CH$_3$OH(ads) → CH$_3$O(ads) + H(ads) on Rh(211) with 1.7 nm⁻² of preadsorbed hexafluoroacetylacetonate, 1.78 nm² cell, hfac: hexafluoroacetylacetonate
functional: optB88-vdW//rev-vdW-DF2
remark: the same calculation in rev-vdW-DF2 missed its lab check on clean surfaces' barriers; the layer has a lower arrangement that the search missed; the search may have missed a lower arrangement of the layer
intrinsic activation energy of the surface step, from the adsorbed reactant: 1.09 eV
E$_a$ of the reverse step, with the products adsorbed apart as the reference: 1.19 eV

elementary step Al(CH$_3$)$_3$Cl* + * → Al(CH$_3$)$_3$* + Cl* on Ru(0001)
functional: rev-vdW-DF2
remark: this method missed its lab check; a bond is so stretched that an adsorbate may be little more than its pieces; only an estimate, as no saddle converged; the top lies below the separated reactants or products
intrinsic activation energy of the surface step, from the adsorbed reactant: 0.24 eV